Computed values

compound & symmetry & theory & real relative permittivity (n² − k²) at 633 nm & imaginary part of the dielectric function at 633 nm \\
\hline
WRh$_{2}$Ir & Cmcm & DFT-r2SCAN & 20 & 41 \\